When WMoRu5Co (Amm2) is calculated with r2SCAN meta-GGA, the density of states N(E) averaged over approximately EF ± 0.4 eV is 0.868 states/eV per atom.
When tin replacing gallium (Sn_Ga) (16-fold site) in Y7Ga3N2 (#10) (on 1 of 6 sublattice sites) is calculated with DFT (PBEsol), the density of states N(E) averaged over approximately EF ± 0.4 eV is 0.444 states/eV per atom.
We ran r2SCAN meta-GGA on Ba4Zn3Ge (#25) and found that its density of states N(E) averaged over approximately EF ± 0.4 eV is 0.849 states/eV per atom.
When Ag5ZnP (#123) is calculated with DFT (PBEsol), the density of states N(E) averaged over approximately EF ± 0.4 eV is 0.326 states/eV per atom.